We ran hybrid DFT (HSE06) on the neutral tungsten vacancy (site 2 of 2) in MoW4NbC6 (space group P-6m2) (48-atom simulation cell) and found that its density of states within about 0.4 eV of the Fermi level is 0.201 states/eV per atom. We ran DFT-PBEsol on Pt substituting for Pd (13-fold site) in BaCa4Pd5 (space group P4/mmm) (1 in 20) and found that its density of states within about 0.4 eV of the Fermi level is 0.368 states/eV per atom.